{"formula": "gas-phase dissociative electron attachment e⁻ + B(tBu)Cl2 → BCl2⁻ + tBu", "xc": "CCSD(T)//ωB97X-D3(BJ)", "remark": "not checked against measurements", "thermochemical threshold energy at 0 K [eV]": 2.75}
{"formula": "fragmentation of gaseous TiCl2(NH2)2 into TiCl2(NH2) and NH2⁻ upon electron capture", "xc": "PBE0-D3(BJ)//ωB97X-D3(BJ)", "remark": "not checked against measurements", "thermochemical threshold energy at 0 K [eV]": 2.79}
{"formula": "dissociative electron ionisation of an isolated CF3COF molecule giving neutral CF2CFO, F⁺ and 2 outgoing electrons", "case": "parent molecule: trifluoroacetyl fluoride", "xc": "CCSD(T)//ωB97X-D3(BJ)", "thermochemical threshold energy at 0 K [eV]": 22.36}
{"formula": "ion-pair process e⁻ + W(CO)3(PH3) → [W(CO)2(PH3)]⁻ + [CO]⁺ + e⁻ (gas phase)", "xc": "ωB97M-V//ωB97X-D3(BJ)", "remark": "not checked against measurements", "thermochemical threshold energy at 0 K [eV]": 15.12}
{"formula": "electron-impact fragmentation of CH3CHF2 gas into a rearranged CHF2CH2⁺ cation and the atomic anion H⁻", "case": "parent molecule: 1,1-difluoroethane", "xc": "B2GP-PLYP-D3(BJ)//ωB97X-D3(BJ)", "remark": "not checked against measurements", "thermochemical threshold energy at 0 K [eV]": 11.43}
{"formula": "the gas-phase ion-pair formation e⁻ + CHFClBr → CHClBr⁺ + F⁻ + e⁻", "xc": "PBE0-D3(BJ)//ωB97X-D3(BJ)", "remark": "not checked against measurements", "thermochemical threshold energy at 0 K [eV]": 9.47}
{"formula": "gas-phase ion-pair formation e⁻ + B(OEt) → B⁻ + OEt⁺ (rearranged) + e⁻", "xc": "PBE0-D3(BJ)//ωB97X-D3(BJ)", "remark": "not checked against measurements", "thermochemical threshold energy at 0 K [eV]": 12.03}
{"formula": "gas-phase ion-pair formation e⁻ + TMDSO → (CH3)2SiHOSi(CH3)2⁺ + H⁻ + e⁻", "case": "parent molecule: 1,1,3,3-tetramethyldisiloxane", "xc": "ωB97M-V//ωB97X-D3(BJ)", "remark": "not checked against measurements", "thermochemical threshold energy at 0 K [eV]": 8.99}
{"formula": "the gas-phase ion-pair formation e⁻ + Co(OAc) → Co⁺ + OAc⁻ + e⁻", "xc": "r²SCAN-D4//ωB97X-D3(BJ)", "remark": "not checked against measurements", "thermochemical threshold energy at 0 K [eV]": 8.64}
{"formula": "gas-phase dissociative electron attachment e⁻ + Ti(allyl)Cl3 → Ti(allyl)Cl2⁻ + Cl", "xc": "B2GP-PLYP-D3(BJ)//ωB97X-D3(BJ)", "remark": "not checked against measurements; a ground state's spin is unsure", "thermochemical threshold energy at 0 K [eV]": 2.18}
{"formula": "Ca⁺ + O2CH + 2e⁻ product channel in the electron ionization of gas-phase Ca(O2CH)", "xc": "PBE0-D3(BJ)//ωB97X-D3(BJ)", "remark": "not checked against measurements", "thermochemical threshold energy at 0 K [eV]": 10.68}
{"formula": "gas-phase dissociative electron attachment e⁻ + PCl2(OiPr) → PCl2⁻ + OiPr", "xc": "ωB97M-V//ωB97X-D3(BJ)", "remark": "not checked against measurements", "thermochemical threshold energy at 0 K [eV]": 2.24}